Computed values

ωB97M-V//ωB97X-D3(BJ) gives gaseous TaOI2 (name: diiodooxotantalum) (remark: not checked against measurements; a ground state's spin is unsure; probably a little low, as the bonds to iodine come out too short) a VDE (anion) of 2.19 eV.
B2GP-PLYP-D3(BJ)//ωB97X-D3(BJ) predicts that gaseous SiHMe2Cl (name: chlorodimethylsilane) (remark: not checked against measurements; the ion is at best metastable) has a VDE (anion) of 1.75 eV.
CCSD(T)//ωB97X-D3(BJ) predicts that gaseous WCpH2 (name: (cyclopentadienyl)dihydridotungsten) (remark: not checked against measurements) has a VDE (anion) of 1.19 eV.
ωB97M-V//ωB97X-D3(BJ) predicts that gaseous CH2ClI (name: chloroiodomethane) (remark: not checked against measurements; spin-contaminated) has an anion VDE (anion is a weakly bound complex of fragments) of 3.20 eV.
r2SCAN-D4//ωB97X-D3(BJ) predicts that gaseous Zr(OH)2 (name: dihydroxozirconium) (remark: not checked against measurements) has a VDE (anion) of 0.44 eV.
CCSD(T)//ωB97X-D3(BJ) predicts that gaseous TaMe2 (name: dimethyltantalum) (remark: not checked against measurements; a ground state's spin is unsure) has a VDE (anion) of 0.74 eV.
ωB97M-V//ωB97X-D3(BJ) predicts that gaseous HfF2(NMe2)2 (name: bis(dimethylamido)difluorohafnium) (remark: not checked against measurements; the ion is at best metastable) has a VDE (anion) of 1.20 eV.
ωB97M-V//ωB97X-D3(BJ) gives gaseous BH(OH2) (name: aquahydridoboron) (remark: not checked against measurements; more diffuse functions might bind the anion more) an anion VDE (anion is a weakly bound complex of fragments) of 0.04 eV.
B2GP-PLYP-D3(BJ)//ωB97X-D3(BJ) predicts that gaseous PtOBr2 (name: dibromooxoplatinum) (remark: not checked against measurements) has a VDE (anion) of 3.83 eV.
ωB97M-V//ωB97X-D3(BJ) gives gaseous RhCl(NH2) (name: amidochlororhodium) (remark: not checked against measurements) a VDE (anion) of 2.51 eV.
ωB97M-V//ωB97X-D3(BJ) gives gaseous IrI4 (name: iridium tetraiodide) (remark: not checked against measurements; a ground state's spin is unsure; probably a little low, as the bonds to iodine come out too short) a VDE (anion) of 4.45 eV.
ωB97M-V//ωB97X-D3(BJ) gives gaseous Al(Me-amd) (name: (N,N'-dimethylacetamidinato)aluminium) (remark: not checked against measurements; the ion is at best metastable) a VDE (anion) of 0.30 eV.
ωB97M-V//ωB97X-D3(BJ) gives gaseous SiH2FCl (name: chlorofluorosilane) (remark: not checked against measurements; the ion is at best metastable) a VDE (anion) of 2.19 eV.
CCSD(T)//ωB97X-D3(BJ) gives gaseous ScH (name: scandium monohydride) (remark: not checked against measurements) a VDE (anion) of 0.99 eV.
r2SCAN-D4//ωB97X-D3(BJ) gives gaseous Co(allyl)(CO)3 (name: (allyl)tricarbonylcobalt) (remark: not checked against measurements) a VDE of the rearranged anion of 2.15 eV.
PBE0-D3(BJ)//ωB97X-D3(BJ) predicts that gaseous CoMe(CO)4 (name: tetracarbonyl(methyl)cobalt) (remark: not checked against measurements) has a VDE of the rearranged anion of 2.45 eV.
ωB97M-V//ωB97X-D3(BJ) gives gaseous Ir(Me-amd)(cod) (name: (1,5-cyclooctadiene)(N,N'-dimethylacetamidinato)iridium) (remark: not checked against measurements; more diffuse functions might bind the anion more; the ion is at best metastable) a VDE (anion) of 0.14 eV.
r2SCAN-D4//ωB97X-D3(BJ) gives gaseous Al(NH3) (name: amminealuminium) (remark: not checked against measurements) an anion VDE (anion is a weakly bound complex of fragments) of 0.73 eV.
B2GP-PLYP-D3(BJ)//ωB97X-D3(BJ) predicts that gaseous Mn(CO)3 (name: tricarbonylmanganese) (remark: not checked against measurements; the double hybrid and the other functionals disagree; a ground state's spin is unsure; spin-contaminated) has a VDE (anion) of 0.81 eV.
r2SCAN-D4//ωB97X-D3(BJ) gives gaseous ZrCl(OMe) (name: chloro(methoxo)zirconium) (remark: not checked against measurements) a VDE (anion) of 0.82 eV.
PBE0-D3(BJ)//ωB97X-D3(BJ) gives gaseous WH2Cl3 (name: trichlorodihydridotungsten) (remark: not checked against measurements) a VDE (anion) of 3.13 eV.
r2SCAN-D4//ωB97X-D3(BJ) predicts that gaseous Hf(SiH3)(OMe)3 (name: trimethoxo(silyl)hafnium) (remark: not checked against measurements; the ion is at best metastable) has a VDE (anion) of 1.01 eV.
r2SCAN-D4//ωB97X-D3(BJ) gives gaseous SiFCl3 (name: trichlorofluorosilane) (remark: not checked against measurements) a VDE (anion) of 2.86 eV.
PBE0-D3(BJ)//ωB97X-D3(BJ) gives gaseous RhCp(PF3) (name: (cyclopentadienyl)(trifluorophosphine)rhodium) (remark: not checked against measurements) a VDE (anion) of 2.17 eV.
r2SCAN-D4//ωB97X-D3(BJ) predicts that gaseous Fe(NO) (name: nitrosyliron) (remark: not checked against measurements) has a VDE (anion) of 1.32 eV.
B2GP-PLYP-D3(BJ)//ωB97X-D3(BJ) gives gaseous C2H5 (name: ethyl radical) (remark: not checked against measurements; more diffuse functions might bind the anion more; the ion is at best metastable) a VDE (anion) of 0.07 eV.
ωB97M-V//ωB97X-D3(BJ) predicts that gaseous Ir(MeCp)(CO) (name: carbonyl(methylcyclopentadienyl)iridium) (remark: not checked against measurements) has a VDE (anion) of 1.71 eV.
CCSD(T)//ωB97X-D3(BJ) gives gaseous IrOI (name: iodooxoiridium) (remark: not checked against measurements; a ground state's spin is unsure; spin-contaminated; probably a little low, as the bonds to iodine come out too short) a VDE (anion) of 2.68 eV.
B2GP-PLYP-D3(BJ)//ωB97X-D3(BJ) gives gaseous CoCp2 (name: bis(cyclopentadienyl)cobalt) (remark: not checked against measurements) a VDE (anion) of 1.33 eV.
B2GP-PLYP-D3(BJ)//ωB97X-D3(BJ) predicts that gaseous BCl(NH3) (name: amminechloroboron) (remark: not checked against measurements; the ion is at best metastable) has an anion VDE (anion is a weakly bound complex of fragments) of 1.74 eV.
r2SCAN-D4//ωB97X-D3(BJ) gives gaseous RhCp(SMe2) (name: (cyclopentadienyl)(dimethyl sulfide)rhodium) (remark: not checked against measurements; lacks the spin-orbit correction) a VDE (anion) of 1.02 eV.
r2SCAN-D4//ωB97X-D3(BJ) gives gaseous CrOF2 (name: difluorooxochromium) (remark: not checked against measurements; the double hybrid and the other functionals disagree) a VDE (anion) of 2.44 eV.